DFT results

| Crystal | Space group | Case | Functional | Remark | Result |
|---|---|---|---|---|---|
| BaPdBi2O6 | R3 | - | DFT-PBEsol | doubtful: two programs disagree under PBEsol | hole mass (harmonic mean over directions) 1.733 m_e |
| trigonal Sn2Zn2S3Se | P3m1 | - | TASK | - | hole mass (harmonic mean over directions) 0.424 m_e |
| triclinic KScGeBr3Cl3 | P1 | - | DFT-r2SCAN | doubtful | hole mass (harmonic mean over directions) 2.762 m_e |
| rhombohedral Ge2O3 | R-3 | - | r²SCAN+rVV10 | - | hole mass (harmonic mean over directions) 0.680 m_e |
| rhombohedral CsScTe2 | R-3m | - | DFT-PBEsol | - | hole mass (harmonic mean over directions) 0.273 m_e; shear modulus (Hill average) 18.83 GPa; Young's modulus (Hill average) 47.27 GPa; elastic constant C11 54.86 GPa; elastic constant C12 16.20 GPa |
| orthorhombic ScSbS2F2 | Pmn21 | - | r²SCAN+rVV10 | doubtful | hole mass (harmonic mean over directions) 0.993 m_e |
| monoclinic VH4O2BrCl | Cm | - | LDA+U | not the ground state | hole mass (harmonic mean over directions) 2.789 m_e; largest spin moment on one atom 2.181 μB |
| tetragonal TiSi4C5 | I-4 | - | DFT (LDA) | doubtful | hole mass (harmonic mean over directions) 1.228 m_e |
| rhombohedral Sc2GaAl2N5 | R3m | - | r²SCAN+D3(BJ) | - | hole mass (harmonic mean over directions) 0.730 m_e |
| trigonal Cs3F2Br | P-3m1 | - | MGGAC | - | hole mass (harmonic mean over directions) 2.746 m_e |
| monoclinic BaSrSc2Te6 | Cm | - | MVS | doubtful | hole mass (harmonic mean over directions) 0.572 m_e |
| trigonal GaAlN2 | P3m1 | pressure: 12 GPa | DFT (LDA) | - | hole mass (harmonic mean over directions) 0.772 m_e |